First-principles data

crystal; functional; shortest P–Si bond length between adsorbate and surface [Å]; shortest P–Mo bond length between adsorbate and surface [Å]; F–P bond distance in the adsorbate [Å]
PF adsorbed on the Si-terminated (10-11) surface of hexagonal MoSi2; rev-vdW-DF2; 2.31; 2.44; 1.62